DFT results

At the GGA-PBEsol level, Cu substituting for Cr in Hf2CrSi2 (P4/mbm) (1 in 6) shows a D(E) averaged from about 0.4 eV below to about 0.4 eV above EF of 0.523 states/eV per atom.
At the MGGAC level, BaMgAl (P4/nmm, no. 129) shows a D(E) averaged from about 0.4 eV below to about 0.4 eV above EF of 0.660 states/eV per atom.
At the r2SCAN+rVV10 level, a substitutional Au impurity at the Mg site (Au_Mg) in MgV2O4 (I41/amd, no. 141) (substitution level 1/4) (remark: not the ground state) shows a D(E) averaged from about 0.4 eV below to about 0.4 eV above EF of 0.446 states/eV per atom, a spin polarization near EF of 99.91 %, a net spin magnetic moment per cell of 15 μ_B and a highest spin magnetic moment among all atomic sites of 1.593 μ_B.
According to HISS, a substitutional Hf impurity at the Mo site (Hf_Mo) in beta-MoB2 (R-3m, no. 166) (substitution level 1/8) has a D(E) averaged from about 0.4 eV below to about 0.4 eV above EF of 0.198 states/eV per atom.
According to HSE, a substitutional Ga impurity at the Ti site (Ga_Ti) in CaTi2O4 (Cmcm, no. 63) (substitution level 1/12) (remark: doubtful: the cell isn't fully relaxed) has a D(E) averaged from about 0.4 eV below to about 0.4 eV above EF of 0.127 states/eV per atom.
According to GGA-PBEsol, TiNi2Al5 (I4/mmm, no. 139) has a D(E) averaged from about 0.4 eV below to about 0.4 eV above EF of 0.338 states/eV per atom.
At the r2SCAN-L level, Nb2MoSi2 (P4/mbm, no. 127) shows a D(E) averaged from about 0.4 eV below to about 0.4 eV above EF of 0.623 states/eV per atom.
According to TASK, L12 PtNi3 (Pm-3m, no. 221) has a D(E) averaged from about 0.4 eV below to about 0.4 eV above EF of 1.191 states/eV per atom, a spin polarization near EF of -77.05 % and a highest spin magnetic moment among all atomic sites of 0.871 μ_B.
According to GGA-PBEsol, La3TiSb5 (P63/mcm, no. 193) has a D(E) averaged from about 0.4 eV below to about 0.4 eV above EF of 0.390 states/eV per atom.
At the GGA-PBEsol level, V3GaC (Cmcm, no. 63) shows a D(E) averaged from about 0.4 eV below to about 0.4 eV above EF of 0.673 states/eV per atom.
According to r²SCAN, a substitutional Zn impurity at the Fe site (Zn_Fe) in HfFeAl5 (P4/mmm, no. 123) (substitution level 1/4) has a D(E) averaged from about 0.4 eV below to about 0.4 eV above EF of 0.351 states/eV per atom.
According to AM05, a neutral Ni vacancy (V_Ni) (next to 8 Ir and 4 Ni) in Ir4Ni5 (I4/mmm, no. 139) (27 atoms/cell) has a D(E) averaged from about 0.4 eV below to about 0.4 eV above EF of 1.449 states/eV per atom.
At the LDA level, HfIrCu4 (F-43m, no. 216) shows a D(E) averaged from about 0.4 eV below to about 0.4 eV above EF of 0.586 states/eV per atom.
According to r2SCAN+SOC, a neutral Sc vacancy in ScRhCu2 (P4/mmm) (32-atom cell) has a D(E) averaged from about 0.4 eV below to about 0.4 eV above EF of 0.265 states/eV per atom.
According to HSE03, a Br substitutional on As (6-fold site) in monoclinic WAs2 (tungsten diarsenide) (C2/m) (12.5% Br) has a D(E) averaged from about 0.4 eV below to about 0.4 eV above EF of 0.328 states/eV per atom.
At the r²SCAN level, a substitutional W impurity at the Al site (W_Al) in MnAl (Pm-3m, no. 221) (x_W = 6.25%) shows a D(E) averaged from about 0.4 eV below to about 0.4 eV above EF of 0.530 states/eV per atom, a spin polarization near EF of -31.86 %, a net spin magnetic moment per cell of 51.64 μ_B and a highest spin magnetic moment among all atomic sites of 3.405 μ_B.